Calculated properties

| Compound | Functional | Energy difference between the n-type and p-type doping limits [eV] |
|---|---|---|
| 2H-germanium(II) iodide | derived from HSE06, and from the study of doping limits (r2SCAN+rVV10, against HSE06's band edges) | 0.86 |